Calculated properties

PET-OMat-S (machine-learned potential) gives Cd substituting for Ag (CdAg) in HgAg₂GeSe₃Te in Cm, No. 8 (1 in 8) a substitution energy of -0.6 eV.
SG4 predicts that the (11-20) surface of β-SrCN2 in R-3m (3.9 Å film) has an ionization potential of 4.7 eV.
r²SCAN gives a neutral Te vacancy (VTe) (next to 6 Sn) in Sn₃InTe₄ in P4/mmm, No. 123 (32-atom cell, from the pure elements) (remark: doubtful) a formation energy of 1.9 eV.
WC gives a neutral Te vacancy (site 1 of 3) in a sheet of WMoSeTe3 (36-atom cell) (remark: doubtful) an electron affinity of 4.3 eV.